First-principles data

Crystal & Space group & Functional & Remark & Excess enthalpy over a mechanical mixture of P4/mmm Cs$_{2}$LiSbCl$_{6}$ and P4/mmm Cs$_{2}$NaSbCl$_{6}$ [meV/atom] \\
\hline
Cs$_{4}$NaLiSb$_{2}$Cl$_{12}$ & I4/mmm, tetragonal & PBE+rVV10L & doubtful: it includes the strain energy of another functional's geometry & -1.523 \\